Calculated properties

Crystal; Symmetry; Theory; Mean Sb NN distance [Å]
Mg2Y4GeSb3; Amm2; PBEsol; 2.935
Mg2Y4Ge3Sb; Amm2; PBEsol; 2.689
Ga2BSb3; Cc; LDA; 2.274